1. BaPd<sub>4</sub>BiAs<sub>2</sub> (P4/mmm): r2SCAN (remark: metallic, and in good metals electrons carry most of the heat) bulk over shear modulus 4.68, longitudinal sound speed 3.30 km/s, transverse sound speed 1.35 km/s, mean sound speed 1.52 km/s, Debye temperature 161 K, minimum lattice thermal conductivity 0.42 W/(m K)
2. BaSrAs<sub>2</sub> (Cm): r²SCAN+rVV10 states at the Fermi level 0.022 per eV per atom
3. PtIn<sub>6</sub>Ge<sub>2</sub>O<sub>9</sub> (Fm-3m): r2SCAN mean Bader basin volume (Pt) 27.3 Å³, mean Bader basin volume (In) 16.2 Å³, mean Bader basin volume (Ge) 7.7 Å³, mean Bader basin volume (O) 13.1 Å³
4. CaSn<sub>2</sub>O<sub>5</sub> (Cmcm), 119Sn Mössbauer parameters: r2SCAN isomer shift against CaSnO3 or SnO2 (Sn) 0.19 mm/s, quadrupole splitting (Sn) -0.40 mm/s, field gradient Vzz (Sn) 4.32 ×10²¹ V/m², field gradient's asymmetry (Sn) 0.89
5. ZnIn<sub>5</sub>S<sub>8</sub> (F-43m): r2SCAN states at the Fermi level per eV per atom of its element (Zn 3d) 0.002, states at the Fermi level per eV per atom of its element (In 5s) 0.23, states at the Fermi level per eV per atom of its element (In 5p) 0.070, states at the Fermi level per eV per atom of its element (S 3p) 0.10
6. LiHgAsCl<sub>6</sub> (C2): r²SCAN+rVV10 hole mass (along [101]) 1.6 m_e, hole mass (along [10−1]) 3.3 m_e, hole mass (along b) 3.5 m_e
7. Zr<sub>2</sub>MnAl<sub>3</sub> (R-3m): r2SCAN net moment 0.00 μB per atom
8. CsPr(SeO<sub>4</sub>)<sub>2</sub> (P-3): r²SCAN shifted to the HSE06 gap refractive index at 589 nm (across c) 1.62, refractive index at 589 nm (along c) 1.65